Computed values

[DD-r2SCAN] alpha-GaN, tin atom occupying a gallium lattice site neighboring a manganese atom occupying a gallium lattice site, lowest-energy configuration for each charge state (remark: not checked against measurements): relaxation volume in charge state 0 = 10.6 Å^3, biaxial strain coefficient of the formation energy, (001) plane, tensile strain positive, charge state q = 0 = -213 meV/%, dE_f/dε for uniaxial stress ∥ [100] (ε > 0 in tension, q = 0, min. over orientations) = -76 meV/%, dE_f/dε for uniaxial stress ∥ [100] (ε > 0 in tension, q = 0, max. over orientations) = -65 meV/%